{"formula": "AuGaTe2", "sg": "Ibam, No. 72", "xc": "r2SCAN+rVV10", "E_exf [meV Å⁻²]": 23.0, "exfoliation energy [meV per atom]": 137, "ionisation energy of the monolayer [eV]": 5.43, "electron affinity of an isolated layer [eV]": 4.12}
{"formula": "ZnMn4O8", "sg": "R-3m, No. 166", "case": "(0001) facet, terminated by a half layer of Zn, with 4 O beneath", "xc": "r2SCAN meta-GGA", "azimuthally averaged tensile surface stress [N/m]": 0.7}
{"formula": "LuBi(BO3)2", "sg": "R-3, No. 148", "case": "substitutional N impurity at the O site (NO)", "xc": "r2SCAN with HSE06 band edges", "remark": "further charges may be stable", "300 K emission peak width (FWHM) for capture of a CBM electron by the 0 charge state [eV]": 0.72}
{"formula": "L12 YPd3", "sg": "Pm-3m, No. 221", "case": "(110) facet, terminated by 2 Pd, with YPd beneath", "xc": "r2SCAN meta-GGA", "work function Φ [eV]": 4.41}
{"formula": "α-aluminum(III) oxide", "sg": "R-3c, No. 167", "case": "C–C defect pair (CAl–CO)", "xc": "PBE0", "remark": "C_Al–C_O(+5) may not be converged; the host may rearrange around C_Al–C_O(+5); C_O(+4) may not be converged; a level of C_Al–C_O may be missing", "Eb for (C_Al-C_O)^5+ formed from C_Al^+ + C_O^4+ (positive means attraction) [eV]": 2.89}
{"formula": "SrNiO3", "sg": "P63mc", "case": "(11-20) surface, ending in O over SrNiO", "xc": "r2SCAN+U", "occupied surface-state level above the bulk VBM [eV]": 0.55, "azimuthally averaged tensile surface stress [N/m]": -1.1}
{"formula": "Ba2Nd2Co4O11", "sg": "Pmmm", "xc": "r2SCAN meta-GGA", "formation energy from the elements [eV per atom]": -2.28}
{"formula": "tungstia (WO3)", "sg": "Pbcm, No. 57", "xc": "r2SCAN meta-GGA", "first-neighbor distance r(W–O) [angstrom]": 1.77}
{"formula": "SrTi4O8", "sg": "C2/m, No. 12", "case": "(001) facet, terminated by a half layer of Sr, with 4 O beneath", "xc": "r2SCAN+U", "remark": "The ionisation energy lies outside the usual range, so it may be wrong", "Sr surface-atom displacement along the outward normal, referenced to the slab center [angstrom]": -0.36}
{"formula": "LuY3O6", "sg": "C2, No. 5", "case": "Lu-on-Y antisite (LuY), site 4c at 0.22 0.53 0.47, in the growth that favours it most", "xc": "r2SCAN with HSE06 band edges", "remark": "further charges may be stable", "defect formation energy E^f for a mid-gap Fermi level [eV]": 0.08}
{"formula": "BaTaF7", "sg": "Pa-3, No. 205", "case": "substitutional W impurity at the Ta site (WTa)", "xc": "HSE06 hybrid DFT", "(0/+) CTL above the VBM [eV]": 4.69, "(0/+) CTL below the CBM [eV]": 3.37, "(-/0) CTL above the VBM [eV]": 6.09, "(-/0) CTL below the CBM [eV]": 1.97}
{"formula": "InAlP2", "sg": "P-4m2", "case": "In on Al's site, in the growth that favours it most", "xc": "r2SCAN with HSE06 band edges", "defect formation energy E^f for a mid-gap Fermi level [eV]": -0.02}
{"formula": "Sr3NiScO6", "sg": "C2/c, No. 15", "case": "(001) facet, terminated by a half layer of Ni, with O beneath, from the bulk band edges", "xc": "r2SCAN+U", "E_vac − E_CBM [eV]": 4.03}
{"formula": "CdI2-type vanadium(II) iodide", "case": "(10-13) facet, I-terminated, with I, V and I beneath", "xc": "r2SCAN+U+rVV10", "occupied surface-state level above the bulk VBM [eV]": 0.21, "E_CBM − ESS (lowest unoccupied surface state) [eV]": 0.22, "azimuthally averaged tensile surface stress [N/m]": 0.1}
{"formula": "AgTaO3", "sg": "R-3c", "case": "Ag on Ta's site, in equilibrium with the phases into which the crystal would decompose", "xc": "r2SCAN with HSE06 band edges", "remark": "further charges may be stable", "defect formation energy E^f for a mid-gap Fermi level [eV]": 1.58}
{"formula": "EuCuTeF", "sg": "P4/nmm, No. 129", "case": "(102) facet, CuF-terminated, with Te beneath, from the bulk band edges", "xc": "r2SCAN meta-GGA", "E_vac − E_VBM [eV]": 3.11}